According to PBEsol on HSE06 geometries, a Ta_Hf center in m-hafnium oxide (charge 0, spin 1/2, about C1 symmetry, nucleus: Ta with 7 O at 2.01 to 2.22 Å, part of the defect and with the most spin) (remark: transition-metal guests' couplings missed their lab check; the orbital term is left out, and may be large; the isotropic part lacks core polarization) has an axial ¹⁸¹Ta hyperfine coupling b (A∥ = a + 2b) of 62.6 MHz.

According to PBEsol on HSE06 geometries, interstitial Ta in β-Si3N4 (space group P63/m) (charge -2, spin 1/2, about C1 symmetry, nucleus: Ta with 5 N at 2.39 to 2.69 Å and 3 Si at 2.46 to 2.70 Å, part of the defect and with the most spin) (remark: transition-metal guests' couplings missed their lab check; a lower, rearranged state exists; the orbital term is left out, and may be large; the isotropic part lacks core polarization) has an axial ¹⁸¹Ta hyperfine coupling b (A∥ = a + 2b) of -21.5 MHz.

According to r2SCAN on HSE06 geometries, a Taᵢ center in diamond cubic silicon (space group Fd3̄m, no. 227) (charge +2, spin 3/2, about Td symmetry, nucleus: Ta with 10 Si at 2.49 to 2.79 Å, part of the defect and with the most spin) (remark: transition-metal guests' couplings missed their lab check; sensitive to the k-mesh; the orbital term is left out, and may be large; the isotropic part lacks core polarization; in a test radical the isotropic part was over 25% off the all-electron value) has an axial ¹⁸¹Ta hyperfine coupling b (A∥ = a + 2b) of 0.00 MHz.